Calculated properties

According to hybrid DFT (HSE06), neutral v_Cu (site 3 of 3) in AlCu4Ca2Ge3 [P-4m2] (supercell size: 30 atoms, reference: pure elements) (remark: doubtful: it includes the strain energy of another functional's geometry) has an E_f of 1.01 eV.
According to DFT-PBEsol, SnGa6Cu3Ca3Si2 [C2] has a D(E) averaged from about 0.4 eV below to about 0.4 eV above E_F of 0.224 states/eV per atom and a ΔE_mix vs. Imm2 CaCuGa2Si and Imm2 CaCuGa2Sn of 1.635 meV/atom.
According to hybrid DFT (HSE06), Se_S in Ag2MgGeS4 [I-4] (1 out of 16) has a cell parameter a of 5.791 Å, a cell parameter along the c axis of 10.87 Å, a mean dopant–neighbour distance over the 4 closest atoms of 2.560 Å and a ΔV_atom/V_atom of 0.894 %.
According to hybrid DFT (HSE06), PdV8 [I4/mmm] has an atomic volume of 13.2 Å^3/atom.
At the r²SCAN+D3(BJ)-ATM level, In_Sr in RhScSr3O6 [R-3c] (1 out of 12) (remark: doubtful: it includes the strain energy of another functional's geometry) shows an energy of substitution of 5.23 eV.
At the optB88-vdW level, Te_Br (next to 2 K, 3 Rb and 1 Tl) in TlKRb2Br4 [P2/m] (1 out of 16) (remark: doubtful: it includes the strain energy of another functional's geometry) shows an energy of substitution of 3.30 eV.
At the DFT (LDA) level, the (11-20) surface of Ba2Zn2O2SeTe [P3m1] (10.5 Å film) (remark: doubtful: it includes the strain energy of another functional's geometry) shows an E_surf of 0.59 J/m^2.
According to DFT (r2SCAN), the SnCuPt4 (100) surface [C2/m] (thickness t = 8.8 Å) has a mean nearest-neighbor separation of 2.649 Å, an extent of the slab's atomic coordinates along the surface normal of 7.070 Å and a min. internuclear distance of 2.627 Å.
At the DFT (r2SCAN) level, neutral v_C (site 4 of 6) in TaHf7C6N2 [Cm] (supercell size: 48 atoms, reference: pure elements) shows an E_f of 0.98 eV.
According to DFT-PBEsol, neutral v_Mn in Ni5Fe3Mn2 [P2/m] (30 atoms/cell) (remark: doubtful) has an electron spin polarization in an energy window around E_F of -9.01 %, a cell spin magnetic moment of 32.92 Bohr magnetons and a maximum atom-resolved spin moment of 2.946 Bohr magnetons.
At the MS0 level, the AuO (110) surface [I41/a] (thickness t = 9.6 Å) (remark: doubtful: it includes the strain energy of another functional's geometry) shows an E_surf of 0.66 J/m^2.
At the DFT (LDA) level, a neutral In vacancy (next to 4 P) in In4P3As [P-4m2] (32-atom cell, from the pure elements) (remark: doubtful: it includes the strain energy of another functional's geometry) shows an E_f of 4.35 eV.
According to rev-vdW-DF2+U, an isolated sheet of PtMnSe4 [C2/m] (1L) (remark: not the ground state) has a magnetic moment of 0.50 μ_B/atom.
At the WC level, the Ca6S5 (010) surface [C2/m] (thickness t = 11.9 Å) shows a conduction band minimum below the vacuum level of 2.54 eV.
At the rVV10 level, TlGeF2Br [P21/m] shows a cell parameter a of 5.785 Å, a lattice parameter b of 6.045 Å, a cell parameter along the c axis of 7.389 Å, a ρ_calc of 5.486 g cm⁻³, a mean nearest-neighbor separation of 2.260 Å and a lattice angle β of the conventional cell of 112.3 degrees.
At the BEEF-vdW level, the (101) surface of Ag9Cu [P4/m] (10.1 Å film) (remark: doubtful: the cell, or its vacuum, may be too small for this result) shows a work function of 4.28 eV.
According to DFT-PBEsol, Ru2SrGe2 [I4/mmm] has a D(E) averaged from about 0.2 eV below to about 0.2 eV above E_F of 0.472 states/eV per atom.
At the DFT (LDA) level, InPtMg [I4mm] shows a D(E) averaged from about 0.2 eV below to about 0.2 eV above E_F of 0.299 states/eV per atom and a Fermi-surface average of v_F of 8.703 10⁵ m/s.
According to DFT-PBEsol, neutral Au_i in Ga4AuPt3Ba2 [P-4m2] (supercell size: 30 atoms, reference: pure elements) has an E_f of 1.02 eV.
At the DFT-PBEsol level, the NiVGe (100) surface [P21/m] (thickness t = 10.9 Å) shows a computed energy gap of 0.00 eV.
According to MS0, SnAgNaBeSe4 [I-4] has a CBM effective mass of 0.17 m₀.
At the PET-OMat-S (machine-learned potential) level, a neutral Ca-on-Li antisite in LiCaAs [P4/nmm] (24-atom cell, from the pure elements) shows an E_f of 1.19 eV.
According to r²SCAN+D3(BJ)-ATM, a sheet of NbTi2Mo2S10 [Cm] (1 layer) has a work function of 6.18 eV.
According to hybrid DFT (HSE06), neutral v_Al (next to 4 Al and 8 Mn) in Al3AgMn2 [P4/mmm] (24 atoms/cell) has a D(E) averaged from about 0.4 eV below to about 0.4 eV above E_F of 0.297 states/eV per atom, an electron spin polarization in an energy window around E_F of -18.33 %, a cell spin magnetic moment of 27.35 Bohr magnetons and a maximum atom-resolved spin moment of 3.677 Bohr magnetons.